{"formula": "V3Ru4Zn", "sg": "R-3m", "case": "(11-20) facet, 10.5 Å film", "xc": "DFT-HSE06", "work function [eV]": 4.87}